First-principles data

PET-OMat-S (machine-learned potential) gives TiFeIrAl in F-43m a Poisson's ratio (Hill average) of 0.262, a longitudinal speed of sound in a polycrystal of 5.977 km/s, a transverse speed of sound in a polycrystal of 3.393 km/s and an elastic Debye temperature of 473.3 K.
DFT (LDA) gives LiCo2Si in Fm-3m a Poisson's ratio (Hill average) of 0.236, a longitudinal speed of sound in a polycrystal of 7.588 km/s, a transverse speed of sound in a polycrystal of 4.462 km/s and an elastic Debye temperature of 692.4 K.
DFT-r2SCAN predicts that ordered Zr0.5Ti0.5MnCo in Imm2 (1 + 1 superlattice) (remark: doubtful: it relaxed to a cell whose proportions differ from the given one's by over 8%) has a Poisson's ratio (Hill average) of 0.236, a longitudinal speed of sound in a polycrystal of 5.818 km/s, a transverse speed of sound in a polycrystal of 3.420 km/s and an elastic Debye temperature of 464.0 K.
MACE-MPA-0 (machine-learned potential) predicts that VRu3 in Pm-3m has a Poisson's ratio (Hill average) of 0.312, a longitudinal speed of sound in a polycrystal of 6.221 km/s, a transverse speed of sound in a polycrystal of 3.249 km/s and an elastic Debye temperature of 451.3 K.
DFT-r2SCAN predicts that NbCoSi in F-43m has a Poisson's ratio (Hill average) of 0.262, a longitudinal speed of sound in a polycrystal of 7.318 km/s, a transverse speed of sound in a polycrystal of 4.155 km/s and an elastic Debye temperature of 562.8 K.
DFT-PBEsol gives half-Heusler YbPdSb a Poisson's ratio (Hill average) of 0.318, a longitudinal speed of sound in a polycrystal of 3.714 km/s, a transverse speed of sound in a polycrystal of 1.919 km/s and an elastic Debye temperature of 224.9 K.
DFT-PBEsol gives Pt4CoNi in P4/mmm (1 + 1 superlattice) a Poisson's ratio (Hill average) of 0.319, a longitudinal speed of sound in a polycrystal of 4.737 km/s, a transverse speed of sound in a polycrystal of 2.444 km/s and an elastic Debye temperature of 341.1 K.
Measurements on Mo (Im-3m) find a Poisson's ratio of 0.31 (polycrystal, arc-cast), a longitudinal speed of sound of 6.48 km/s, a transverse speed of sound of 3505 m/s (293 K) and a Debye temperature of 380 K (bcc, mean value). WC predicts that bcc molybdenum has a Poisson's ratio (Hill average) of 0.305, a longitudinal speed of sound in a polycrystal of 6.621 km/s, a transverse speed of sound in a polycrystal of 3.510 km/s and an elastic Debye temperature of 468.5 K.
DFT-PBEsol predicts that C15 TiCr2 has a Poisson's ratio (Hill average) of 0.337, a longitudinal speed of sound in a polycrystal of 7.027 km/s, a transverse speed of sound in a polycrystal of 3.482 km/s and an elastic Debye temperature of 495.2 K.
SevenNet-l3i5 (machine-learned potential) predicts that MoNi3 in Pm-3m has a Poisson's ratio (Hill average) of 0.394, a longitudinal speed of sound in a polycrystal of 5.916 km/s, a transverse speed of sound in a polycrystal of 2.473 km/s and an elastic Debye temperature of 364.8 K.
Measurements on ScN (Fm-3m) find a Debye temperature of 721 K. DFT-PBEsol predicts that rock-salt ScN in Fm-3m has a Poisson's ratio (Hill average) of 0.191, a longitudinal speed of sound in a polycrystal of 9.979 km/s, a transverse speed of sound in a polycrystal of 6.165 km/s and an elastic Debye temperature of 905.2 K.